Simulation summary

crystal & case & method & remark & result \\
\hline
amorphous InGaZnO4 & O atom (neighbours Ga at 1.91 Å (which has 4 O), Zn at 1.93 Å (4 O), Zn at 2.13 Å (4 O), In at 2.18 Å (3 O); 2.52 Å from the defect) at an O vacancy (charge 0; the missing O was bonded to 3 In and 1 Zn; nearest metals In at 1.3 Å, In at 2.1 Å, Zn at 2.2 Å, In at 2.9 Å and Ga at 3.0 Å) & LAK on r²SCAN geometries & such values missed their lab check; a learned potential made the glass & C_Q(¹⁷O) 2.03 MHz; electric field gradient asymmetry parameter 0.67 \\
a-In-Ga-O (cation ratio In:Ga = 3:1) & In atom (bonded to 5 O; 3.71 Å from the defect) at an O vacancy (charge 0; the missing O was bonded to 1 In and 2 Ga; nearest metals Ga at 2.0 Å, In at 2.0 Å, Ga at 2.7 Å, Ga at 3.2 Å and In at 3.5 Å) & LAK on r²SCAN geometries & such values missed their lab check, which had only other elements; a learned potential made the glass & ¹¹⁵In NMR quadrupolar coupling parameter C_Q 299 MHz \\